Calculated properties

r2SCAN meta-GGA gives SrNi₄C₂ [Cmmm] a plasma frequency of 3.30 eV, a rms Fermi velocity of 3.93 ×10⁵ m/s, a resistivity times mean free path of 18.6 ×10⁻¹⁶ Ω m², a lowest plasma frequency of 2.22 eV, a highest plasma frequency of 4.16 eV and a resistivity times mean free path along best axis of 11.8 ×10⁻¹⁶ Ω m². r²SCAN+rVV10 gives AgSb2 [P-3m1] a mean Bader charge (Ag) of -0.10 e and a mean Bader charge (Sb) of 0.05 e. r2SCAN meta-GGA predicts that the 119Sn Mössbauer spectrum of Ca5AgSn4 [P4/mmm] has a mean isomer shift against CaSnO3 or SnO2 of 2.21 mm/s. r2SCAN meta-GGA predicts that SrMg₃Pt₂ [C2/m] has a states at the Fermi level per eV per atom of its element (Sr 4d) of 0.47 and a states at the Fermi level per eV per atom of its element (Pt 5d) of 0.13.